Simulation summary

Q: What does r2SCAN ΔSCF on r2SCAN+rVV10 geometries give for a surface W atom (bonded to 10 W, and to Mo and Cl of the adsorbate; level with the adsorbate-free surface's top heavy atom; one of 2 alike) beside the adsorbed product of the step MoOCl4 → MoOCl3* + Cl* on uncovered (110) face of tungsten (surface coverage 0.88 nm⁻²) (remark: its lab check passed, but had no case like this; not fully relaxed in its magnetic state; the product may have lower forms)?
A: The binding energy E_b of the tungsten 4f7/2 level with respect to the Fermi energy after calibration to one experimental line is 31.07 eV, the W 4f7/2 BE shift from the substrate signal is -0.32 eV, the initial-state term of ΔE_B(W 4f7/2) relative to the substrate line is -0.27 eV and the W 4f7/2 final-state shift vs. the substrate line is -0.05 eV.

Q: What does PBEsol ΔSCF on r2SCAN geometries give for a W atom (bonded to 3 O at 2.11 to 2.46 Å and 7 W at 2.65 to 3.23 Å; in the electrode's outer plane) in a stack of monoclinic HfO2(010) between W(110) electrodes with 5.6 more O per nm² (remark: atoms' shifts narrowly missed their lab check; one small model of the interface)?
A: The binding energy of the tungsten 4f7/2 core level from the Fermi energy, calibrated using one experimental line is 31.70 eV, the ΔE_B(W 4f) relative to the mean line inside the electrode is 0.56 eV, the initial-state (IS) term of the W 4f core-level shift (CLS) with the mean line inside the electrode set to zero is 0.77 eV and the W 4f ΔBE (screening contribution, vs. electrode-interior average) is -0.21 eV.

Q: What does HSE06 ΔSCF on r2SCAN+rVV10 geometries give for a W atom (in Cl2OW; bonded to O and 2 Cl, and to Si of the surface) of reacted WOCl4 (split into Cl2OW (on Si) and 2 × Cl (on Si)) on clean (100) surface of silicon with p(2×2) ordering of buckled dimers (surface coverage 0.85 nm⁻²) (remark: its lab check passed, but had no case like this; its calibration, in a metal, may not carry over; other products may be lower; less sure, as electrons probably drifted into a level that the hole pulls down; less sure for a transition metal in a compound)?
A: The binding energy E_b of the tungsten 4f7/2 level with respect to the vacuum level of the surface without adsorbates (calibrated to one measured line) is 38.08 eV.

Q: What does PBEsol ΔSCF on r2SCAN+rVV10 geometries give for a W atom (in F4H2NW; bonded to 4 F and N, and to N of the surface) of the adsorbed product of the step N-WF5* + NH3 → N-WF4(NH2)* + HF (earlier: WF6 binds at N-H and loses F as HF) on β-Si3N4(0001) with 6.0 NH2 and 6.0 NH per nm² (coverage 0.67 per nm²) (remark: its lab check passed, but had no case like this; its calibration, in a metal, may not carry over; the product may have lower forms; less sure, as electrons probably drifted into a level that the hole pulls down; functionals disagree widely; less sure for a transition metal in a compound)?
A: The binding energy E_b of the tungsten 4f7/2 level with respect to the vacuum level of the surface without adsorbates (calibrated to one measured line) is 38.22 eV.

Task: estimate the PBEsol ΔSCF on r2SCAN+rVV10 geometries result for a W atom (bonded to 6 F, and to O of the surface) of intact adsorbed WF6 on (2×2)-O_fcc/Ir(111) at θ_O = 0.25 (surface coverage 0.98 nm⁻²) (remark: its lab check passed, but had no case like this; partly dissociated, with a bond stretched by over 18%; its calibration, in a metal, may not carry over; a bond of the surface opens; less sure for a transition metal in a compound).
Answer: binding energy E_b of the tungsten 4f7/2 level with respect to the Fermi energy after calibration to one experimental line 34.44 eV

Task: estimate the r2SCAN ΔSCF on r2SCAN+rVV10 geometries result for a W atom (in Cl3OW; bonded to O and 3 Cl, and to O and Ru of the surface) of reacted WOCl4 (split into Cl3OW (on O and Ru) and Cl (on Ru)) on (2×2)-O/Ru(0001) (0.25 ML, hcp hollow) (surface coverage 0.99 nm⁻²) (remark: its lab check passed, but had no case like this; its calibration, in a metal, may not carry over; other products may be lower; less sure for a transition metal in a compound).
Answer: binding energy E_b of the tungsten 4f7/2 level with respect to the Fermi energy after calibration to one experimental line 32.77 eV

Q: What does r2SCAN ΔSCF on r2SCAN+rVV10 geometries give for a W atom (bonded to 6 C) of intact adsorbed W(CO)6 on Mo(110) surface with a 1/2 ML (2×1) oxygen overlayer in threefold sites (surface coverage 0.89 nm⁻²) (remark: its lab check passed, but had no case like this; its calibration, in a metal, may not carry over; at best metastable, as a reacted form is lower; less sure for a transition metal in a compound)?
A: The binding energy E_b of the tungsten 4f7/2 level with respect to the Fermi energy after calibration to one experimental line is 31.18 eV.

Task: estimate the PBEsol ΔSCF on r2SCAN geometries result for a W atom (bonded to 2 O at 2.13 to 2.17 Å, 1 Cl at 2.44 Å and 7 W at 2.62 to 3.27 Å; bonded to the added Cl; in the electrode's outer plane that the polarization points towards) at Cl on O's site (1.5 Å into the orthorhombic Hf0.5Zr0.5O2 from the electrode's outer plane that the polarization points towards) in a stack of orthorhombic Hf0.5Zr0.5O2 between W(001) electrodes with 6.0 more O per nm² (remark: atoms' shifts narrowly missed their lab check; one small model of the interface; the stack has a lower, rebuilt form; includes a wider rearrangement of the stack).
Answer: binding energy of the tungsten 4f7/2 core level from the Fermi energy, calibrated using one experimental line 31.44 eV, W 4f XPS chemical shift from the mean line of the electrode interior in the defect-free stack 0.39 eV, initial-state part of ΔE_B(W 4f) w.r.t. the mean E_B of interior electrode sites with the defect absent 0.55 eV and W 4f final-state shift vs. the mean peak position in the electrode interior in the absence of the defect -0.16 eV